Formula & Symmetry & Functional & Result \\
\hline
ScGeSe3 & #36 & hybrid DFT (HSE06) & density of states within about 0.2 eV of the Fermi energy 0.186 states/eV per atom \\
YBi2ScO6 & P1 & LAK & mean atomic volume 16 A^3/atom \\